We ran DD-PBE0 on HSE06 geometries on interstitial O in bixbyite In2O3 [Ia-3] (charge +1, spin 1/2, about C1 symmetry, nucleus: In with 6 O at 2.12 to 2.24 Å, 4.62 Å from the atom with the most spin) and found that its quadrupole coupling eQVzz/h of ¹¹⁵In is 144 MHz and its net spin on the atom (in its Voronoi cell) is 0.000 electrons. When Mg on Zn's site next to interstitial O in InGaZnO4 [P2/m] (Ga and Zn ordered in rows, charge +1, spin 1/2, about Cs symmetry, nucleus: In with 6 O at 2.08 to 2.24 Å, 2.23 Å from the atom with the most spin, mean of 2 alike) is calculated with HSE, the quadrupole coupling eQVzz/h of ¹¹⁵In is 195 MHz, the field-gradient asymmetry η is 0.52, the net spin on the atom (in its Voronoi cell) is -0.001 electrons, the net s spin on the atom (in its PAW sphere) is -0.001 electrons and the net p spin on the atom (in its PAW sphere) is -0.002 electrons.